Experiment gives CuSeO4 (phase not stated) a formation enthalpy of -114.36 kcal/mol (298 K). Calculations on orthorhombic CuSeO₄ [No. 63] with PBE (remark: doubtful: it includes the strain energy of another functional's geometry) yield an enthalpy of formation of -0.44 eV per atom.

With PBEsol+SOC, we obtain for body-centered tetragonal In a near-Fermi-level density of states (DOS, window half-width ≈ 0.4 eV) of 0.471 states/eV per atom.

Calculations on monoclinic Cd₄Zn₄Se₃Te₅ [No. 6] with r²SCAN yield an average nearest-neighbor distance around Zn (CN = 4) of 2.590 angstrom.

Calculations on rhombohedral GeBiSbTe₄ [No. 160] with rev-vdW-DF2 yield an enthalpy of formation of -0.15 eV per atom.

In experiments on Ge3N4 (phase not stated), the formation enthalpy is -63 kJ/mol. Calculations on alpha-Ge₃N₄ with PBE+D3(BJ) (remark: doubtful: it includes the strain energy of another functional's geometry) yield an enthalpy of formation of -0.11 eV per atom.

With r²SCAN, we obtain for Mo2S3Te [Imm2] a calculated maximum bandgap in the neighbourhood of the Fermi energy of 0.538 eV and a calculated gap between the highest occupied and lowest unoccupied levels of 0.538 eV.

With PBE, we obtain for a (11-20) film of MoP (about 10 Å thick, with Sb for the outermost P) a mean nearest-neighbour (NN) spacing of 2.491 angstrom, a thickness excluding van der Waals radii of 9.690 angstrom and a separation between a replacement atom and the closest atom in the rest of the thin film of 2.856 angstrom.

Calculations on a neutral Mg vacancy (V_Mg) (site 2 of 3) in trigonal MgZnO₂ [No. 156] (36 atoms per supercell, pure elements as reference) with LDA (remark: doubtful: it includes the strain energy of another functional's geometry) yield a ΔE_f of 9.19 eV.